Simulation summary

crystal  symmetry  case  method  remark  critical defect concentration for a 10% drop in κL at 300 K [cm⁻³]  critical defect concentration for a 50% drop in κL at 300 K [cm⁻³]
4H-silicon carbide  P6_3mc  F_i, polytype 4H, defect charge +1, excl. free-carrier scattering, directional avg.  PBEsol (partly with r2SCAN force constants) + T-matrix and Boltzmann transport  the same calculation in r2SCAN missed its lab check on dopants that give free carriers; the defect's scattering is probably a little low; rough, as an atom is too loosely held to be harmonic  5.6e+18  1.3e+20